Simulation summary

Cl3I3PbTi, two-dimensional structure, -1.6% in-plane biaxial strain
functional: PET-MAD-S 1.6 (machine-learned potential)
strain energy: 1.347 meV atom⁻¹
average in-plane stress (tensile positive): -0.233 N/m